Computed values

crystal  symmetry  system  theory  remark  result
rutile SnO2  -  H-for-O substitution, 1E20 defects/cc, defect charge +1, free-carrier scattering off  HSE06 (partly with r2SCAN force constants) + T-matrix and Boltzmann transport  the same calculation in r2SCAN missed its lab check on dopants that give free carriers; the defect's scattering is probably a little low  average rate of phonon scattering by defects at 1.5 THz 15 ns⁻¹; average rate of phonon scattering by defects at 2 THz 150 ns⁻¹; average rate of phonon scattering by defects at 3 THz 71 ns⁻¹; average rate of phonon scattering by defects at 4 THz 41 ns⁻¹; average rate of phonon scattering by defects at 6 THz 40 ns⁻¹; average rate of phonon scattering by defects at 8 THz 52 ns⁻¹
alpha-Al2O3  R-3c  Cd-for-Al substitution, 1E20 defects/cc, defect charge -1, free-carrier scattering off  HSE06 (partly with r2SCAN force constants) + T-matrix and Boltzmann transport  the same calculation in r2SCAN missed its lab check on dopants that give free carriers; the defect's scattering is probably a little low  average rate of phonon scattering by defects at 2 THz 2.0 ns⁻¹; average rate of phonon scattering by defects at 3 THz 56 ns⁻¹; average rate of phonon scattering by defects at 4 THz 250 ns⁻¹; average rate of phonon scattering by defects at 6 THz 92 ns⁻¹; average rate of phonon scattering by defects at 8 THz 100 ns⁻¹; average rate of phonon scattering by defects at 12 THz 160 ns⁻¹
C  Fd-3m  interstitial Si, charge -1, 1 unpaired electron, no free-carrier scattering, 1e20 defects/cm³  r2SCAN + T-matrix and Boltzmann transport  this method missed its lab check on dopants that give free carriers; leaves out scattering by the defect's spin or reorientation  average rate of phonon scattering by defects at 4 THz 0.95 ns⁻¹; average rate of phonon scattering by defects at 6 THz 8.5 ns⁻¹; average rate of phonon scattering by defects at 8 THz 200 ns⁻¹; average rate of phonon scattering by defects at 12 THz 170 ns⁻¹; average rate of phonon scattering by defects at 16 THz 220 ns⁻¹; average rate of phonon scattering by defects at 24 THz 140 ns⁻¹
InAs  -  vacant As lattice site, 1E20 defects/cc, defect charge +1, free-carrier scattering off  PBEsol (partly with r2SCAN force constants) + T-matrix and Boltzmann transport  the same calculation in r2SCAN missed its lab check on dopants that give free carriers; the defect's scattering is probably a little low; the host's gap nearly or wholly closes in this functional; a lower structure may have been missed; this charge state may not be the stable one  average rate of phonon scattering by defects at 0.5 THz 1.2 ns⁻¹; average rate of phonon scattering by defects at 1 THz 140 ns⁻¹; average rate of phonon scattering by defects at 1.5 THz 69 ns⁻¹; average rate of phonon scattering by defects at 2 THz 66 ns⁻¹
BN  F-43m  Ge-for-B substitution, 1E20 defects/cc, defect charge +1, free-carrier scattering off  PBEsol (partly with r2SCAN force constants) + T-matrix and Boltzmann transport  the same calculation in r2SCAN missed its lab check on dopants that give free carriers; the defect's scattering is probably a little low; from a small supercell, whose images affect the defect strongly  average rate of phonon scattering by defects at 3 THz 0.83 ns⁻¹; average rate of phonon scattering by defects at 4 THz 3.6 ns⁻¹; average rate of phonon scattering by defects at 6 THz 71 ns⁻¹; average rate of phonon scattering by defects at 8 THz 550 ns⁻¹; average rate of phonon scattering by defects at 12 THz 83 ns⁻¹; average rate of phonon scattering by defects at 16 THz 87 ns⁻¹
3C-SiC  F-43m  Nb on C's site, charge +3, Nb relaxed off the site, like an interstitial beside a vacancy, no free-carrier scattering, 1e20 defects/cm³  PBEsol (partly with r2SCAN force constants) + T-matrix and Boltzmann transport  the same calculation in r2SCAN missed its lab check on dopants that give free carriers; the defect's scattering is probably a little low  average rate of phonon scattering by defects at 2 THz 1.6 ns⁻¹; average rate of phonon scattering by defects at 3 THz 14 ns⁻¹; average rate of phonon scattering by defects at 4 THz 160 ns⁻¹; average rate of phonon scattering by defects at 6 THz 330 ns⁻¹; average rate of phonon scattering by defects at 8 THz 210 ns⁻¹; average rate of phonon scattering by defects at 12 THz 230 ns⁻¹
zinc-blende GeSi  -  Nb-for-Si substitution, ordered structure, charge state -1, 2 unpaired electrons, free-carrier scattering neglected, defect concentration 1 × 10²⁰ cm⁻³  HSE06 (partly with r2SCAN force constants) + T-matrix and Boltzmann transport  the same calculation in r2SCAN missed its lab check on dopants that give free carriers; leaves out scattering by the defect's spin or reorientation; from a small supercell, whose images affect the defect strongly; the real, disordered material conducts heat much less well  average rate of phonon scattering by defects at 0.5 THz 0.044 ns⁻¹; average rate of phonon scattering by defects at 1 THz 0.85 ns⁻¹; average rate of phonon scattering by defects at 1.5 THz 8.1 ns⁻¹; average rate of phonon scattering by defects at 2 THz 240 ns⁻¹; average rate of phonon scattering by defects at 3 THz 140 ns⁻¹; average rate of phonon scattering by defects at 4 THz 88 ns⁻¹
monoclinic Ga2O3  -  Pt-for-Ga substitution, octahedrally coordinated Ga site, q = +1, defect density 1e20 cm⁻³, without phonon-carrier scattering  r2SCAN + T-matrix and Boltzmann transport  this method missed its lab check on dopants that give free carriers; the defect's scattering is probably a little low; the longest shear waves are probably too slow  average rate of phonon scattering by defects at 1 THz 0.38 ns⁻¹
AlAs  -  C-for-Al substitution, 1E20 defects/cc, defect charge -1, free-carrier scattering off  PBEsol (partly with r2SCAN force constants) + T-matrix and Boltzmann transport  the same calculation in r2SCAN missed its lab check on dopants that give free carriers; the defect's scattering is probably a little low; from a small supercell, whose images affect the defect strongly  average rate of phonon scattering by defects at 0.5 THz 0.044 ns⁻¹; average rate of phonon scattering by defects at 1 THz 0.80 ns⁻¹; average rate of phonon scattering by defects at 1.5 THz 5.2 ns⁻¹; average rate of phonon scattering by defects at 2 THz 24 ns⁻¹; average rate of phonon scattering by defects at 3 THz 36 ns⁻¹; average rate of phonon scattering by defects at 4 THz 26 ns⁻¹
GaP  -  O-for-P substitution, 1E20 defects/cc, defect charge +1, free-carrier scattering off  PBEsol (partly with r2SCAN force constants) + T-matrix and Boltzmann transport  the same calculation in r2SCAN missed its lab check on dopants that give free carriers; the defect's scattering is probably a little low; rough, as an atom is too loosely held to be harmonic  average rate of phonon scattering by defects at 0.5 THz 0.19 ns⁻¹; average rate of phonon scattering by defects at 1 THz 12 ns⁻¹; average rate of phonon scattering by defects at 1.5 THz 81 ns⁻¹; average rate of phonon scattering by defects at 2 THz 19 ns⁻¹; average rate of phonon scattering by defects at 3 THz 50 ns⁻¹
MgO  -  C-for-Mg substitution, Q = -2 e, N_unpaired = 2, C shifted off the lattice site (quasi-interstitial with adjacent vacancy), free-carrier scattering omitted, N_defect = 1 x 10^20 cm^-3  PBEsol (partly with r2SCAN force constants) + T-matrix and Boltzmann transport  the same calculation in r2SCAN missed its lab check on dopants that give free carriers; the defect's scattering is probably a little low; leaves out scattering by the defect's spin or reorientation  average rate of phonon scattering by defects at 2 THz 75 ns⁻¹; average rate of phonon scattering by defects at 3 THz 330 ns⁻¹; average rate of phonon scattering by defects at 4 THz 250 ns⁻¹; average rate of phonon scattering by defects at 6 THz 290 ns⁻¹; average rate of phonon scattering by defects at 8 THz 230 ns⁻¹; average rate of phonon scattering by defects at 12 THz 270 ns⁻¹
GaAs  -  Cd-for-Ga substitution, 1E20 defects/cc, defect charge -1, free-carrier scattering off  PBEsol (partly with r2SCAN force constants) + T-matrix and Boltzmann transport  the same calculation in r2SCAN missed its lab check on dopants that give free carriers; the defect's scattering is probably a little low  average rate of phonon scattering by defects at 0.5 THz 0.023 ns⁻¹; average rate of phonon scattering by defects at 1 THz 0.85 ns⁻¹; average rate of phonon scattering by defects at 1.5 THz 89 ns⁻¹; average rate of phonon scattering by defects at 2 THz 46 ns⁻¹; average rate of phonon scattering by defects at 3 THz 41 ns⁻¹; average rate of phonon scattering by defects at 4 THz 3.1 ns⁻¹